DFT results

* rhombohedral elemental antimony, neutral C_i, cell size N_atoms = 32: DFT (PBEsol) maximum host-atom displacement 0.905 angstrom
* Ge3Si3N8 (R3), neutral O interstitial, 28-atom cell: DFT (PBE) maximum host-atom displacement 0.549 angstrom
* Ba2FeNbO6 (P4/mmm), neutral Ar interstitial, 30-atom cell: DFT (PBEsol) (remark: not the ground state) maximum host-atom displacement 0.756 angstrom
* TaSiC2 (R3m), neutral Li interstitial, 28-atom cell: r2SCAN meta-GGA maximum host-atom displacement 0.634 angstrom